Simulation summary

According to revTPSS, HfSiO4 (space group I41/amd) has a formation energy of -3.23 eV per atom. Measurements on it find a formation enthalpy of -2050.6 kJ/mol (hafnon (zircon structure), 298 K, drop solution calorimetry).

According to GGA-PBEsol, Al2GeS (space group I-42d) (remark: without LO-TO splitting) has a highest zone-center phonon of 390 cm⁻¹.

At the HSE level, the Sc-Ga compound Sc3Ga (space group P63/mmc) shows a density of states within about 0.2 eV of the Fermi level of 1.265 states/eV per atom.

At the GGA-PBEsol level, Al5As2P2Sb (space group Imm2) (remark: doubtful) shows a static dielectric constant of 11.7.